DFT results

HSE06 predicts that MgSe2Zn [Cmmm, No. 65] ((1+1) SL) has a V/N of 25.9 Å^3/atom.

N12-SX gives Ti [Im-3m] an average DOS within approximately ±0.4 eV of the Fermi level of 1.676 states/eV per atom.